Computed values

Formula; Symmetry; Theory; Remark; Energy of formation [eV/atom]
CsKS; #129; DFT (LDA); doubtful: it includes the strain energy of another functional's geometry; -1.2
SnSi₅C₆; #146; SevenNet-0+D3(BJ) (machine-learned potential); -; -0.1
PtRh₃Al₄; #229; MACE-MPA-0 (machine-learned potential); -; -1.1
K₄AgAu₃C₈; #69; rMS-RPBEl; doubtful: it includes the strain energy of another functional's geometry; 0.2
HfZrTiPtAu₂Al₃; #6; PET-OMAD-S (machine-learned potential); -; -0.7
RaPtBr₃Cl₃; #8; DFT-PBEsol; -; -1.2
Mg₆SeS₅; #6; DFT-HSE06; -; -1.5
Ba4AuPTeS; Pm; DFT-r2SCAN; -; -1.6
Nb₅Co₄Ru₂Pt; #44; DFT-r2SCAN; doubtful: a missing or small moment may come from starting with too little spin, or none; -0.1
Cd4Hg4TeS7; P1; DFT-r2SCAN; -; -0.5
Hf₅Zn₃; #123; DFT-PBEsol; -; -0.2
YPtGa₄; #63; r²SCAN+SOC; doubtful: it includes the strain energy of another functional's geometry; -0.7